DFT results

Within HSE06 on r2SCAN geometries, an O atom (bonded to 2 In, 1 Ga and 1 Zn at 1.82 to 2.27 Å) in amorphous InGaZnO4 of low density (5.24 g/cm³) (defect-free, quenched sample 7) (remark: such values missed their lab check; a learned potential made the glass) is found to have a ¹⁷O quadrupole coupling constant (C_Q) of -4.20 MHz.